1. InSc₃YN₅(010) surface (Imm2), 6.9 Å thick film: DFT (r2SCAN) ionization energy 3.83 eV
2. TiPbBr₆ (R3), two-dimensional crystal, 2-layer: DFT (LDA) (remark: doubtful) ionization energy 6.90 eV
3. Ag₂CO₃(001) surface (P2₁/m), 9.8 Å thick film: DFT (r2SCAN) ionization energy 6.40 eV
4. Sn₂GeSi(112̄0) surface (P3m1), H-capped slab of thickness 4.3 Å: DFT-PBEsol ionization energy 5.32 eV
5. Cd3SSeTe (P3m1), (11-20) surface, 6.5 Å film: hybrid DFT (HSE06) ionization energy 6.07 eV
6. rutile HfO2 (P42/mnm), (001) surface, 9.6 Å film: DFT-PBEsol ionization energy 6.05 eV
7. LaBO₃, (010)-cut slab, thickness ~8 Å, S replacing the outermost O atoms: DFT (r2SCAN) ionization energy 5.56 eV
8. Li₄NH(110) surface (I4₁/a), 5.1 Å thick film: PBE+D2 ionization energy 3.30 eV
9. BiSbTe₃, two-dimensional crystal: DFT (r2SCAN) ionization energy 5.22 eV
10. TiAg₂BaS₄(010) surface (I222), 10.5 Å thick film: hybrid DFT (HSE06) ionization energy 6.00 eV
11. BiSbSe₂Te, neutral Se vacancy (V_Se) (next to 1 Bi and 2 Sb) in a sheet, calculated in a cell of 20 atoms: DFT-PBEsol (remark: doubtful) ionization energy 4.97 eV
12. CuPt-ordered AlGaAs₂(112̄0) surface, 8.0 Å thick film: DFT-PBE ionization energy 5.19 eV
13. InY2AlN4 (P3m1), (11-20) surface, 7.2 Å film: RPBE ionization energy 3.38 eV
14. chalcopyrite GaAgSe₂(110) surface (I4̄2d), 6.3 Å thick film: vdW-DF-C09 ionization energy 5.79 eV
15. 3R-GaSe, two-dimensional crystal, 2-layer: HSE06@PBE ionization energy 5.86 eV; vs measured: GaSe (phase not stated): ionisation energy 5.4 eV
16. GeSnO₄(010) surface (Cmmm), 6.6 Å thick film: DFT (r2SCAN) ionization energy 8.03 eV